amorphous SiO2 with 4.1 OH per nm², band of the rock of CH3 bonded to Si (mixed with the antisymmetric Si-C stretch of CH3 bonded to Si; the 3rd highest in wavenumber of 3 such; one mode per cell) at the reacting site after the step O-H* + SiMe3Cl → O-SiMe2Cl* + CH4, 1.5 nm² cell by DFT (PBEsol) (remark: not checked against measurements; one small patch, and a learned potential made the glass; the product may have lower forms; rough, from few k-points) => IR band intensity per simulation cell (sum over both field directions parallel to the surface) 29 km/mol
Si(100)-(2×1) with the dangling bond of each dimer atom saturated by H, band of the Si-H stretch of SiH bonded to three Si (2 modes per cell) at the reacting site before the step Si-H* + SiMe3Cl → Si-SiMe3* + HCl, simulation cell of 1.2 nm² by DFT (PBEsol) (remark: not checked against measurements; rough, from few k-points) => IR band intensity per simulation cell (sum over both field directions parallel to the surface) 38 km/mol
β-Si3N4(0001) functionalized with NH2 at 6.0/nm² and NH at 6.0/nm², band of the symmetric N-H stretch of weakly hydrogen-bonded NH2 bonded to Si (7 modes per cell) at the reacting site before the step N-H* + MoCl5 → N-MoCl4* + HCl, simulation cell of 1.5 nm² by r2SCAN+rVV10 (remark: not checked against measurements) => infrared intensity per cell for polarization perpendicular to the surface 0.0 km/mol